HSE06 run on triclinic ordered LaSe0.75S1.25 [P1] finished: theoretical electronic band gap = 0.94 eV
HSE06 run on TaRh3 intermetallic, thin (0001)-oriented layer, thickness t ≈ 11 Å finished: theoretical electronic band gap = 0.00 eV